{"formula": "Ti2Ni3", "sg": "C2/m, #12", "xc": "SOGGA", "ΔH_f [eV per atom]": -0.4}